Calculated properties

formula; case; functional; remark; surface energy (mean of both faces, relative to the crystal and free H2O at 0 K) [J m-2]; total energy referenced to the bulk monoclinic (P21/c) crystal and isolated H2O molecules at T = 0 K [meV per cation]; total energy of the corresponding bulk phase relative to the bulk m-phase (P21/c) [meV per cation]
isolated slab with 4 metal-atom layers built from bulk ferroelectric Pca21 HfO2 in the (001) orientation; polar axis along c, 2 H2O adsorbed on each surface and 1 H⁺ transferred from the positive to the negative surface per 26 Å² cell; r2SCAN on r2SCAN+rVV10 geometries; not checked against measurements; -0.23; -30.7; 61.7